Calculated properties

Calculations on an N atom (bonded to 2 C and Si, and to Ti of the surface) of intact adsorbed trimethyl(pyrrolidino)silane on bare TiN(100) (coverage 0.86 per nm²) with r2SCAN on r2SCAN+rVV10 geometries (remark: the hole is probably overscreened in this small cell) yield a Bader atomic charge q(N) in the core-hole final state, hole charge counted of -1.29 e and a number of electrons gained by the adsorbate on core-hole formation from Bader analysis, which overestimates the charge transfer of 0.41. With rev-vdW-DF2, we obtain for SiH3(NiPr2) on the bare copper (111) surface (coverage 1.14 per nm², reacted: split into SiC6H16N (on Cu) and H (on Cu), 1 Si-H bond opened) (remark: the same calculation in r2SCAN+rVV10 missed its lab check; other products may be lower) a reactive adsorption energy relative to the gas-phase molecule (negative = exothermic) of -1.20 eV.